Simulation summary

Calculations on an indium dopant on a zinc site in monoclinic Mg2O3Zn (C2/c) (1 in 6) with PBE yield a substitution energy of 2.1 eV.

Calculations on the (0001) surface plane of lonsdaleite (carbon) (8.3 Å film, hydrogen-capped) with HSE06@PBE yield an E_vac − E_CBM of 0.7 eV.

Calculations on a neutral H interstitial in Ge3Si7 (P1) (30-atom cell, Ge-rich) with RPBE (remark: doubtful: it includes the strain energy of another functional's geometry) yield a defect formation energy of 1.7 eV.

Calculations on a neutral native magnesium interstitial in rhombohedral ordered MgS0.5Se0.5 (R-3m) (28-atom cell, from the pure elements) with PET-OMat-S (machine-learned potential) yield a defect formation energy of 3.9 eV.

With GFN1-xTB (tight binding), we obtain for TiMoWSnS8 (P-1) an electronic density of states near the Fermi level (within about 0.4 eV) of 0.616 states/eV per atom, a Hill-averaged shear modulus G_H of 22.69 GPa, an isotropic Young's modulus in the Voigt–Reuss–Hill (VRH) scheme of 54.74 GPa, a max. Γ phonon freq. (computed cell) of 366.7 cm-1, a Poisson's ratio (Voigt–Reuss–Hill average) of 0.206 and a polycrystalline longitudinal sound velocity of 3.455 km s⁻¹.

Calculations on a 2D sheet of monoclinic indium(III) bromide (C2/m) (2 layers) with PBEsol+D3 (remark: doubtful: it includes the strain energy of another functional's geometry) yield a cleavage energy E_cl of 0.2 J/m².

Calculations on a phosphorus dopant on a selenium site in CdI2-type platinum diselenide (1 in 18) with PET-OMAD-S (machine-learned potential) (remark: doubtful: it includes the strain energy of another functional's geometry) yield a substitution energy of 0.2 eV.

Calculations on a tellurium dopant on an antimony site in tetragonal gallium antimonide (I-4m2) (under +3% of biaxial strain in the (001) plane, 1 in 16) with PET-OMat-S (machine-learned potential) yield a substitution energy of -0.1 eV.

Calculations on a neutral As-on-Ga antisite in Ga2AlAs3 (Cm) (under -1% of biaxial strain in the (001) plane, 30-atom cell) with PBEsol yield a mean outward NN displacement Δr around the defect of 0.123 Å and a maximum host-atom displacement of 0.142 Å.

With PET-OMat-S (machine-learned potential), we obtain for a neutral vacancy on the boron sublattice (site 2 of 5) in monoclinic AsB5N2P2 (Cm) (40-atom cell, from the pure elements) a defect formation energy of 0.7 eV.

With PBEsol+D3(BJ), we obtain for the (110) surface plane of cubic gold (Fm-3m) (4.3 Å film) (remark: doubtful: it includes the strain energy of another functional's geometry) a surface energy of 2.0 J/m². Measurements on Au (Fm-3m) find a mean surface energy of 1.41 J/m² (near melting point).

With rev-vdW-DF2, we obtain for the (11-20) surface plane of wurtzite indium antimonide (4.6 Å film) a theoretical smallest direct gap of 1.324 eV. In the lab, bulk InSb (sphalerite, F-43m) shows a band gap of 0.18 eV (at Γ).

Calculations on the (100) surface of WMoN2 (Imm2) (4.3 Å film) with PBE yield an electronic density of states near the Fermi level (within about 0.2 eV) of 0.649 states/eV per atom.

With PBEsol, we obtain for tetragonal aluminum phosphate (I-4) a theoretical smallest direct gap of 5.740 eV.

With PBE+D3, we obtain for monoclinic CdMg5O6 (C2/m) a theoretical E_g of 2.7 eV.

Calculations on the (11-20) surface plane of hexagonal Co3Ge2 (P-6m2) (5.8 Å film) with PBEsol yield a work function Φ of 4.9 eV.

With PET-OMAD-S (machine-learned potential), we obtain for the (10-10) surface plane of rhombohedral AgNi (R-3m) (3.9 Å film) a surface energy of 1.5 J/m².

Calculations on a manganese dopant on a titanium site (6-fold site) in trigonal As2CNbTi2 (P3m1) (1 in 8) with PBEsol yield a substitution energy of 1.4 eV.

With HSE06@PBE, we obtain for a sheet of Hf3ZrS8 (P2/m) (2 layers) an IP of 6.9 eV.

Calculations on trigonal ordered Mg0.5Zn0.5O (P3m1) with PBEsol yield a mean atomic volume of 12 Å³ per atom.

With HSE06@PBE, we obtain for the (110) surface plane of tetragonal ordered PbS0.8Te0.2 (I4/m) (20.1 Å film) an E_vac − E_CBM of 3.5 eV.

With WC, we obtain for cubic thorium (Fm-3m) an electronic density of states near the Fermi level (within about 0.2 eV) of 1.446 states/eV per atom and a Fermi-surface average of v_F of 6.072 10⁵ m/s.

With PBEsol, we obtain for neutral oxygen in an interstitial position in monoclinic ordered Hf0.25Ti0.75N (C2/m) (32-atom cell) a maximum host-atom displacement of 0.359 Å.

With LDA, we obtain for a neutral silicon vacancy (site 2 of 3) in open-framework silicon (Si24) (36-atom cell) (remark: doubtful: the moment doesn't fit the electron count, so bands are partly filled on this k-mesh) a theoretical HOMO-LUMO gap of 0.000 eV.

With PBEsol, we obtain for tetragonal Al4NbRu8TaTi2 (I4/mmm) (remark: doubtful) an electronic density of states near the Fermi level (within about 0.4 eV) of 0.466 states/eV per atom.

With PET-OMat-S+D3(BJ) (machine-learned potential), we obtain for K2Na2H4SeS3 (Cm) a formation energy of -0.8 eV per atom.

With WC, we obtain for a neutral vacancy on the tantalum sublattice (site 2 of 2) in monoclinic KLiO6Ta2 (C2) (30-atom cell, from the pure elements) (remark: doubtful: it includes the strain energy of another functional's geometry) a defect formation energy of 15.9 eV.

Calculations on a neutral vacancy on the silicon sublattice (site 1 of 5) in trigonal CSi5 (P3m1) (24-atom cell, Si-rich) with rev-vdW-DF2 yield a defect formation energy of 2.4 eV.

With PBE, we obtain for the (11-20) surface of HfWN2 (P-6m2) (4.4 Å film) a work function Φ of 4.0 eV.

With PBE, we obtain for a cobalt dopant on a germanium site in 2H-germanium carbide (1 in 24) a net spin magnetisation per cell of 1 μ_B and a max. atomic spin moment m_s of 0.621 μ_B.

With PBE, we obtain for a neutral Al-on-N antisite (site 1 of 2) in Hf4AlN3 (P63/mmc) (48-atom cell, from the pure elements) a defect formation energy of 7.0 eV.

With PBE+D3(BJ), we obtain for a sheet of NiClI (R3m) (2 layers) (remark: doubtful) a work function Φ of 4.7 eV.